Simulation summary

Formula, Symmetry, Case, Method, Remark, Result
Co5Al6, "Immm, No. 71", "uniaxially strained by +1.6% along [100], zero transverse strain", PET-OMat-S (machine-learned potential), -, elastic strain energy 2.990 meV/atom; applied uniaxial stress (σ > 0 for tension) 4.695 GPa
Ba5SrTi4O14, "Amm2, No. 38", uniaxial strain ∥ [001]: +0.5%, r2SCAN, -, elastic strain energy 0.122 meV/atom; applied uniaxial stress (σ > 0 for tension) 0.815 GPa
Ti3Co3RuAl, C2221, +4.5% shear strain between [100] and [010], r2SCAN, doubtful, elastic strain energy 8.964 meV/atom; shear stress τ 4.816 GPa
SrLa2Cu3Ag3, P-62m, -0.8% uniaxial strain along [11-20], PET-MAD-S 1.6 (machine-learned potential), -, elastic strain energy 0.252 meV/atom; applied uniaxial stress (σ > 0 for tension) -0.405 GPa
V3Ru2, P4/mmm, +1% biaxial strain in the (110) plane, r2SCAN, doubtful, elastic strain energy 3.299 meV/atom
Pd6NiAg, "P4/mmm, No. 123", uniaxial strain ∥ [001]: +0.5%, MACE-MPA-0 (machine-learned potential), -, elastic strain energy 0.084 meV/atom; applied uniaxial stress (σ > 0 for tension) 0.357 GPa
tetragonal barium titanate, "P4mm, No. 99", shear strain of +3.6% between the [100] and [001] directions, LDA+U, doubtful, elastic strain energy 6.549 meV/atom; shear stress τ 4.687 GPa
PbBi2Te2Se2, "P2/m, No. 10", uniaxial strain ∥ [100]: -3%, rev-vdW-DF2, -, elastic strain energy 4.138 meV/atom; applied uniaxial stress (σ > 0 for tension) -1.345 GPa
Ba2TlSbO6, Fm-3m, -3% biaxial strain in the (001) plane, PET-MAD-S 1.6 (machine-learned potential), -, elastic strain energy 23.22 meV/atom; half-trace of the in-plane stress tensor (compression negative) -8.945 GPa
InGa3Sb2As2, "P3m1, No. 156", uniaxial strain ∥ [1-100]: +3.6%, PET-MAD-S 1.6 (machine-learned potential), -, elastic strain energy 8.179 meV/atom; applied uniaxial stress (σ > 0 for tension) 2.661 GPa
FeCoPdNi, P2/m, +0.5% biaxial strain in the (001) plane, EAM (force field), -, elastic strain energy 0.566 meV/atom; half-trace of the in-plane stress tensor (compression negative) 1.446 GPa
X2-Y2SiO5, C2/c, "+1.5% biaxial strain in the (010) plane, other dimensions held", PET-MAD-S 1.6 (machine-learned potential), -, elastic strain energy 5.031 meV/atom; half-trace of the in-plane stress tensor (compression negative) 3.848 GPa
X2-scandium oxyorthosilicate, -, ε_biax = -0.75% in the (001) plane, PBEsol, -, elastic strain energy 1.176 meV/atom; half-trace of the in-plane stress tensor (compression negative) -2.051 GPa
In3GaAs4, "Amm2, No. 38", ε_biax = +3% in the (001) plane, r2SCAN50, -, elastic strain energy 21.77 meV/atom; half-trace of the in-plane stress tensor (compression negative) 3.875 GPa
FrK2NbO4, "I-42m, No. 121", shear strain of +3% between the [110] and [001] directions, PET-MAD-S 1.6 (machine-learned potential), -, elastic strain energy 0.357 meV/atom; shear stress τ 0.262 GPa
Ba3SrMg2Si4O14, "Cm, No. 8", uniaxial strain ∥ [010]: +3%, rigid-ion Morse (force field), -, elastic strain energy 4.261 meV/atom; applied uniaxial stress (σ > 0 for tension) 2.982 GPa
YCo3, "R-3m, No. 166", uniaxial strain ∥ [0001]: +1.6%, MACE-MPA-0 (machine-learned potential), -, elastic strain energy 1.757 meV/atom; applied uniaxial stress (σ > 0 for tension) 2.418 GPa
Y2AgCd, P4/mmm, +3.6% biaxial strain in the (001) plane, r2SCAN, doubtful, elastic strain energy 20.10 meV/atom
NiAs-type BaO, P63/mmc, "-3% biaxial strain in the (10-10) plane, other dimensions held", PET-MAD-S 1.6 (machine-learned potential), -, elastic strain energy 20.25 meV/atom; half-trace of the in-plane stress tensor (compression negative) -5.617 GPa
Pd5ZnBi, "P4/mmm, No. 123", "(001)-plane biaxial strain: +3%, cell clamped out of plane", PBEsol, -, elastic strain energy 25.70 meV/atom; half-trace of the in-plane stress tensor (compression negative) 7.604 GPa
CdZnSnO4, "Pmma, No. 51", uniaxial strain ∥ [001]: -1%, r2SCAN, -, elastic strain energy 0.519 meV/atom; applied uniaxial stress (σ > 0 for tension) -1.219 GPa
MgLa4Ag2Zn, R-3m, +0.5% uniaxial strain along [0001], PET-OMat-S (machine-learned potential), -, elastic strain energy 0.144 meV/atom; applied uniaxial stress (σ > 0 for tension) 0.317 GPa
Hg5Se4Te, "R3m, No. 160", "(0001)-plane biaxial strain: +3%, cell clamped out of plane", PBEsol, -, elastic strain energy 17.36 meV/atom; half-trace of the in-plane stress tensor (compression negative) 2.896 GPa
Mg6SSeTe4, "P3m1, No. 156", shear strain of +1.12% between the [0001] and [11-20] directions, SevenNet-l3i5+D3(BJ) (machine-learned potential), -, elastic strain energy 0.131 meV/atom; shear stress τ 0.128 GPa